Calculated properties

* RuTi (Pm-3m, #221), rhenium dopant on a titanium site (ReTi), rich limits set by the pure elements or spontaneous vacancies, ignoring other compounds: RPBE on r2SCAN geometries (remark: not checked against measurements; may not be converged with the cell's size) dissolution energy of Re from bulk Re (Ru-rich) 0.86 eV, dissolution energy of Re from bulk Re (Ti-rich) 2.34 eV
* glassy GeS₂, one CO2 molecule: r2SCAN+rVV10 (remark: not checked against measurements; a learned potential made the glass; in some cells a structure isn't fully relaxed) solution energy at the most stable site (relative to the free gas, negative if bound, median of 5 cells) -0.40 eV, ZPE-corrected solution energy at the most stable site (relative to the free gas, negative if bound, median of 5 cells) -0.38 eV